Compound & System & Theory & Remark & Permittivity between fields of ±1 MV/cm (along b) & Polarization induced by 1 MV/cm (along b) [μC/cm²] & Energy density stored at 1 MV/cm (along b) [J/cm³] \\
\hline
anatase TiO2 with 2 Al for Ti and 1 O vacancy in 8 formula units & lowest arrangement found, stress-free, space group P-1, the ideal anatase cell's axes a ≤ b, single domain at 0 K and fixed strain & GGA-PBEsol & the same calculation in r2SCAN+rVV10 missed its lab check; the anatase cell is partly reconstructed; a lower form of the anatase cell exists & 23.2 & 1.97 & 0.98 \\